Computed values

monoclinic MgIn₂ (space group No. 15) by SevenNet-l3i5 (machine-learned potential) (remark: doubtful) → average volume per atom 25 Å³/atom
hexagonal BaMg₆Zn₄ (space group No. 187) by r2SCAN+SOC → average volume per atom 22 Å³/atom
monoclinic BaSrAgB₂S₆ (space group No. 8) by PET-OMAD-S (machine-learned potential) → average volume per atom 21 Å³/atom
rhombohedral Ru₂Ni₃Cu₂ (space group No. 166) by GGA-PBEsol → average volume per atom 12 Å³/atom
monoclinic Ba₄Mo₂S₅O₃ (space group No. 12) by PET-MAD-S 1.6 (machine-learned potential) → average volume per atom 21 Å³/atom
monoclinic PtPd₃P (space group No. 12) by GGA-PBEsol → average volume per atom 15 Å³/atom
triclinic ordered Cs₀.₅K₀.₂₅Rb₀.₂₅InO (space group No. 1) by HSE → average volume per atom 27 Å³/atom
orthorhombic TiSi (space group No. 63) by GGA-PBEsol → average volume per atom 15 Å³/atom